formula	symmetry	case	theory	remark	formation enthalpy [eV]
V2Co3NiSi6	R3m	neutral point defect v_Co (site 3 of 3), 36-atom cell, from the pure elements	DFT (LDA)	doubtful: it includes the strain energy of another functional's geometry	2.82
Cd2HgZn3S6	P3m1	neutral point defect V_Cd (site 1 of 2), 36-atom cell, from the pure elements	r2SCAN+D4	doubtful	4.08
Ge8S3Se4Te	Pm	neutral point defect V_S (site 3 of 3), 32-atom cell, from the pure elements	PET-OMAD-S (machine-learned potential)	doubtful: it includes the strain energy of another functional's geometry	2.29
Sc4Ga3Ge	Pmm2	neutral point defect Ge_Sc (next to 6 Ga and 1 Ge), 32-atom cell, from the pure elements	SevenNet-0 (machine-learned potential)	doubtful: it relaxed to a cell whose proportions differ from the given one's by over 8%	1.45
TiHf2NbO8	P1	neutral point defect V_Hf (site 2 of 2), 36-atom cell, from the pure elements	DFT-HSE06	doubtful: it includes the strain energy of another functional's geometry	7.14
V6MnIn	Pm-3	neutral point defect v_V, 32-atom cell, from the pure elements	r2SCAN+rVV10	-	2.92
ZrTiAs2Te2	Imm2	neutral point defect V_Ti, 30-atom cell, from the pure elements	OFR2	doubtful: it includes the strain energy of another functional's geometry	4.28
Cd3Zn3SeTe5	P3m1	neutral Te vacancy (site 4 of 5), 36-atom cell, from the pure elements	vdW-DF	doubtful: it includes the strain energy of another functional's geometry	0.68
ZrTiTe4	P2/m	neutral Te-on-Ti antisite, 24-atom cell, from the pure elements	HSE06+D3(BJ)	doubtful: it includes the strain energy of another functional's geometry	2.90
Zr2PdGe2	P4/mbm	neutral point defect B_i, 30-atom cell, from the pure elements	DFT-r2SCAN	-	-0.03
Ga3PAs2	P3m1	neutral As vacancy (site 1 of 4), 36-atom cell, from the pure elements	DFT (LDA)	doubtful: it includes the strain energy of another functional's geometry	3.33
KAlS2	C2/c	neutral S vacancy, 32-atom cell, from the pure elements	DFT-r2SCAN	-	3.80